{"compound": "As2TaNbO8", "space_group": "Pm", "method": "GGA-PBEsol", "As-site bond length averaged over the 7 nearest neighbours [Å]": 2.313}